{"compound": "am-InGaZnO4", "system": "O atom (bonded to 3 In; 3.83 Å from the defect) at interstitial H (charge -1; as H on metal; nearest metals Ga at 1.8 Å, In at 2.0 Å, Zn at 2.3 Å, Ga at 2.9 Å and In at 3.2 Å)", "method": "HSE06 on r2SCAN geometries", "remark": "such values missed their lab check; a learned potential made the glass; usually not the lowest form at this charge; includes a lasting rearrangement of the glass", "oxygen-17 quadrupolar coupling C_Q [MHz]": 4.95}